First-principles data

- full-Heusler CrCo2Al, +2% biaxial strain in the (001) plane, other dimensions held: PET-OMat-S (machine-learned potential) frequency of the lowest Γ-point optical mode (negative values denote imaginary frequencies) 208.4 cm⁻¹
- Bi4Sb2S3 (space group P-3m1, No. 164), +1.5% biaxial strain in the (0001) plane: DD-r2SCANH computed lowest direct band-gap energy E_dir 0.819 eV
- PbBr3 (space group C2/m, No. 12), +1.12% shear strain between [100] and [010]: r2SCAN+rVV10 computed band-gap energy 2.16 eV
- PtAgCu3 (space group Cm, No. 8): MS-PBEl mean density of states in a window of roughly ±0.4 eV centred on EF 0.339 states/eV per atom
- TaNi6Ga (space group P4/mmm): MACE-MPA-0 (machine-learned potential) frequency of the lowest Γ-point optical mode (negative values denote imaginary frequencies) 119.7 cm⁻¹
- BaPdO3 (space group P63/mmc, No. 194): MACE-MPA-0 (machine-learned potential) structural energy difference relative to the P63mc form 23.67 meV atom⁻¹
- Hf2MoN (space group Immm): SevenNet-l3i5 (machine-learned potential) frequency of the lowest Γ-point optical mode (negative values denote imaginary frequencies) 114.6 cm⁻¹
- tetragonal PtS: PBEsol K0 149 GPa